compound	space group	system	functional	remark	result
C3 Ge2 Si5	I-4m2	+3.6% uniaxial strain along [001], other dimensions held	PBEsol	doubtful	elastic strain energy 13.13 meV per atom
Al1 Sb1	Cmcm	+3% uniaxial strain along [010], other dimensions held	PBEsol	doubtful	elastic strain energy 4.095 meV per atom
As1 In1	-	-0.75% uniaxial strain along [111]	GFN1-xTB (tight binding)	-	elastic strain energy 0.234 meV per atom; stress along the uniaxial loading direction (positive for tension) -0.364 GPa
Ni3 Sn4	C2/m	+1.6% biaxial strain in the (010) plane	PET-OMAD-S (machine-learned potential)	-	elastic strain energy 4.112 meV per atom; avg. in-plane stress (+ = tension) 2.338 GPa